DFT results

- FrK2H3 (P-3m1): MS1 average volume per atom 26.9 A^3/atom
- Au₃CuPd₂ (C2/m, monoclinic), Co substituting for Pd (Co_Pd) (site 1 of 3), on 1 of 12 sublattice sites: vdW-DF-cx electronic DOS in a window of about ±0.4 eV centered on the Fermi energy 0.505 states/eV per atom, degree of spin polarisation around EF -24.76 %
- Al₂NiSc, (001) surface slab, roughly 13 angstroms thick: DFT (r2SCAN) (remark: doubtful: the average over energy may be far from the value at the Fermi level itself, and can even change the other way) electronic DOS in a window of about ±0.2 eV centered on the Fermi energy 0.474 states/eV per atom
- (1 0 0)-oriented CaGaSiZn₂ surface (I-4m2, tetragonal), 4.0 Å thin film: DFT (r2SCAN) WF 4.28 eV
- (1 1 0)-oriented AsCuZn surface (F-43m, cubic), 10.1 Å thin film: DFT (r2SCAN) WF 4.85 eV
- Pt₃RuY₄ (P4/mmm, tetragonal): DFT (r2SCAN) a-axis length 3.445 Å, cell length c 13.95 Å
- ordered PbS₀.₅Te₀.₅ (Pmc2₁, orthorhombic), Ga substituting for Pb (Ga_Pb) (6-fold site), on 1 of 16 sublattice sites: MS0 (remark: doubtful: it includes the strain energy of another functional's geometry) energy of substitution 0.57 eV
- As₃Ga₃Y₁₀ (P-62m, hexagonal), neutral As monovacancy (V_As), 32-atom supercell: DFT-PBEsol electronic DOS in a window of about ±0.4 eV centered on the Fermi energy 0.851 states/eV per atom